Crystal, Case, Theory, Zr–O(carboxyl) Wiberg bond index, Minimum Zr–OH Wiberg bond order, max Wiberg BO for Zr–hydroxo bonds, Wiberg bond index for Zr–O(aqua)
[Zr(C2H3O2)(OH)4(H2O)]- (solvent: water), "distorted octahedral, singlet, ligand bound by 1 carboxyl O; ligand, in any protonation state: acetate", ωB97M-V/SMD//B3LYP-D4 with no outer waters, 0.39, 0.73, 0.80, 0.26